optB88-vdW run on W3Si5Ge [C2] finished: energy of mixing from WSi2 and WGe2 in the P6222 structure = 19.57 meV/atom